Ti at the Σ11 (113)[1-10] symmetric tilt grain boundary in fcc Ir, substituting for Ir 1.3 Å from the boundary plane, one solute atom per 0.86 nm² / DFT-r2SCAN (remark: this method missed its lab check) / solute binding energy relative to a substitutional site in bulk Ir, negative if bound 0.01 eV